Computed values

Q: What does PBEsol + transition-state theory with r2SCAN vibrations give for orthorhombic Al3Ni (Pnma) (ideal stoichiometry) (remark: the same calculation in r2SCAN missed its lab check on diffusion in compounds; leaves out a mechanism that could be faster; a lower path may exist)?
A: The local Arrhenius slope −kB ∂ln D/∂(1/T) at 300 °C for net-transport, non-tracer D of Ni along c is 2.50 eV, the base-10 logarithm of the net-transport diffusion coefficient of nickel along [001], as distinct from its tracer value, in cm²/s at 100 °C is -34.6, the base-10 logarithm of the net-transport diffusion coefficient of nickel along [001], as distinct from its tracer value, in cm²/s at 300 °C is -22.8 and the base-10 logarithm of the net-transport diffusion coefficient of nickel along [001], as distinct from its tracer value, in cm²/s at 400 °C is -19.5.